Calculated properties

methylated amorphous SiO₂ with 2.8 × 10¹⁴ Si-CH₃/cm² and 1.4 × 10¹⁴ OH/cm² (SiOCH model), reaction O-H* + AlHMe2 → O-AlMe2* + H2 (AlHMe2 = hydridodimethylaluminium), A = 1.45 nm², P = 10 Pa by transition-state theory on optB88-vdW//r2SCAN+rVV10 (remark: r2SCAN+rVV10 missed its lab check on sticking probabilities; one patch of a glass that a learned potential made; the slab may have a lower form) → log10 of the net turnover frequency in s⁻¹ at 150 °C, neglecting competing reactions 4.5, log10 of the net turnover frequency in s⁻¹ at 250 °C, neglecting competing reactions 4.5, log10 of the net turnover frequency in s⁻¹ at 350 °C, neglecting competing reactions 4.4, log10 of the net turnover frequency in s⁻¹ at 450 °C, neglecting competing reactions 4.3
OH-terminated amorphous HfO₂ (6.7 OH nm⁻²), reaction FC6H4NH2 → FC6H4NH2* (which only swaps a proton with the surface), A = 1.19 nm², P = 10 Pa by transition-state theory on r2SCAN+rVV10 (remark: this method missed its lab check on sticking probabilities; a lower path may exist; one patch of a glass that a learned potential made; other bonds change too; the product can fall back, so it assumes a further step that takes 1 s; the saddle may be that of another motion; the step only swaps a proton, and leaves the molecule whole) → log10 of the net turnover frequency in s⁻¹ at 150 °C, neglecting competing reactions -0.5, log10 of the net turnover frequency in s⁻¹ at 250 °C, neglecting competing reactions -1.6, log10 of the net turnover frequency in s⁻¹ at 350 °C, neglecting competing reactions -3.6, log10 of the net turnover frequency in s⁻¹ at 450 °C, neglecting competing reactions -5.0
amorphous Si3N4 with 4.3 NH2 and 4.3 NH per nm², reaction N-H* + Hf(NMe2)4 → N-Hf(NMe2)3* + HNMe2 (Hf(NMe2)4 = tetrakis(dimethylamido)hafnium) at a full inhibitor layer of acetic acid (bound by AcOH + NH2* → C2H3O2* + NH3; 4.3 per nm²), less one molecule per cell,, 1.16 nm² cell, gas at 10 Pa by transition-state theory on optB88-vdW//r2SCAN+rVV10 (remark: not checked against measurements; its edge-sharing tetrahedra may be unusually reactive; one patch of a glass that a learned potential made; the slab has a lower form; with estimated vibrations) → log10 of the net turnover frequency in s⁻¹ at 150 °C, neglecting competing reactions -3.9, log10 of the net turnover frequency in s⁻¹ at 250 °C, neglecting competing reactions -4.1, log10 of the net turnover frequency in s⁻¹ at 350 °C, neglecting competing reactions -4.2
Cu (111), bare, reaction Ru(tmm)(CO)3 → Ru(tmm)(CO)2* + CO* (Ru(tmm)(CO)3 = tricarbonyl(trimethylenemethane)ruthenium) at a full inhibitor layer of 1-hexyne (bound by BuCCH → C6H9* + ½ H2; 6.1 per nm²), A = 1.48 nm², P = 10 Pa by transition-state theory on rev-vdW-DF2//r2SCAN+rVV10 (remark: not checked against measurements; a surface atom is drawn up, over an unknown barrier; from a constrained structure, not a true saddle; its electronic state is in doubt; the final products' energy is unknown; with estimated vibrations) → log10 of the net turnover frequency in s⁻¹ at 150 °C, neglecting competing reactions -38.1, log10 of the net turnover frequency in s⁻¹ at 250 °C, neglecting competing reactions -30.9, log10 of the net turnover frequency in s⁻¹ at 350 °C, neglecting competing reactions -26.0
OH-terminated amorphous TiO₂ (4.1 OH nm⁻²), reaction [C2H5O]* + Ru(tmm)(CO)3 → [C2H5O]Ru(tmm)(CO)2* + CO (Ru(tmm)(CO)3 = tricarbonyl(trimethylenemethane)ruthenium) at a full inhibitor layer of ethanol (bound by EtOH + OH* → C2H5O* + H2O; 4.1 per nm²), A = 1.46 nm², P = 10 Pa by transition-state theory on HSE06-D3(BJ)//r2SCAN+rVV10 (remark: not checked against measurements; an unconfirmed saddle; one patch of a glass that a learned potential made; the separated products may be too high; with estimated vibrations) → log10 of the net turnover frequency in s⁻¹ at 150 °C, neglecting competing reactions -12.9, log10 of the net turnover frequency in s⁻¹ at 250 °C, neglecting competing reactions -10.6, log10 of the net turnover frequency in s⁻¹ at 350 °C, neglecting competing reactions -9.0
Mo (110), bare, reaction Mo(cht)(CO)3 → Mo(cht)(CO)2* + CO* (Mo(cht)(CO)3 = tricarbonyl(cycloheptatriene)molybdenum) at a full inhibitor layer of bis(dimethylamino)dimethylsilane (bound by SiMe2(NMe2)2 → SiC6H17N2* + ½ H2; 2.0 per nm²), A = 1.54 nm², P = 10 Pa by transition-state theory on r2SCAN+rVV10 (remark: not checked against measurements; from a constrained structure, not a true saddle; the inhibitors move aside, over an unknown barrier; the rate leaves out the wait in a deeper state, so may be far too fast; the top may be a constrained point on the way into the layer; with estimated vibrations) → log10 of the net turnover frequency in s⁻¹ at 150 °C, neglecting competing reactions -6.8, log10 of the net turnover frequency in s⁻¹ at 250 °C, neglecting competing reactions -6.2, log10 of the net turnover frequency in s⁻¹ at 350 °C, neglecting competing reactions -5.7
F-terminated amorphous Al₂O₃ (7.2 F nm⁻²), reaction aniline → NHPh* + H* (by N-H scission), A = 1.11 nm², P = 10 Pa by transition-state theory on r2SCAN+rVV10 (remark: this method missed its lab check on sticking probabilities; includes a rearrangement of the surface; one patch of a glass that a learned potential made; the product can fall back, so it assumes a further step that takes 1 s; the slab has a lower form; with estimated vibrations) → log10 of the net turnover frequency in s⁻¹ at 150 °C, neglecting competing reactions -18.1, log10 of the net turnover frequency in s⁻¹ at 250 °C, neglecting competing reactions -14.7, log10 of the net turnover frequency in s⁻¹ at 350 °C, neglecting competing reactions -12.4, log10 of the net turnover frequency in s⁻¹ at 450 °C, neglecting competing reactions -11.6
W (110), bare, reaction [S]* + AlCl3 → Cl* + [S]AlCl2* at a full inhibitor layer of butanethiol (bound by BuSH → C4H9* + S* + ½ H2; 2.7 per nm²), A = 1.48 nm², P = 10 Pa by transition-state theory on optB88-vdW//r2SCAN+rVV10 (remark: not checked against measurements; an unconfirmed saddle; the product can fall back, so it assumes a further step that takes 1 s; with estimated vibrations) → log10 of the net turnover frequency in s⁻¹ at 150 °C, neglecting competing reactions -11.1, log10 of the net turnover frequency in s⁻¹ at 250 °C, neglecting competing reactions -9.0, log10 of the net turnover frequency in s⁻¹ at 350 °C, neglecting competing reactions -7.5
bare Ru(0001), reaction C2H5O* + H2O → EtOH + OH* at a full inhibitor layer of ethanol (bound by EtOH → C2H5O* + ½ H2; 5.7 per nm²), 1.57 nm² cell, gas at 10 Pa by transition-state theory on rev-vdW-DF2//r2SCAN+rVV10 (remark: r2SCAN+rVV10 missed its lab check on layers' densities and losses; a barrierless path may exist; includes a rearrangement of the surface; the loss may only thin the layer) → log10 of the net turnover frequency in s⁻¹ at 150 °C, neglecting competing reactions 1.7, log10 of the net turnover frequency in s⁻¹ at 250 °C, neglecting competing reactions 2.3, log10 of the net turnover frequency in s⁻¹ at 350 °C, neglecting competing reactions 2.3, log10 of the net turnover frequency in s⁻¹ at 450 °C, neglecting competing reactions 2.1
bare TiN(100) surface, reaction [C2H3O2]* + Mo(NtBu)2(NMe2)2 → NMe2* + [C2H3O2]Mo(NtBu)2(NMe2)* (Mo(NtBu)2(NMe2)2 = bis(tert-butylimido)bis(dimethylamido)molybdenum) at a full inhibitor layer of acetic acid (bound by AcOH → C2H3O2* + ½ H2; 5.6 per nm²), A = 1.78 nm², P = 10 Pa by transition-state theory on r2SCAN+rVV10 (remark: not checked against measurements; from a constrained structure, not a true saddle; its electronic state is in doubt; the final products' energy is unknown; with estimated vibrations) → log10 of the net turnover frequency in s⁻¹ at 150 °C, neglecting competing reactions -46.6, log10 of the net turnover frequency in s⁻¹ at 250 °C, neglecting competing reactions -39.1, log10 of the net turnover frequency in s⁻¹ at 350 °C, neglecting competing reactions -34.0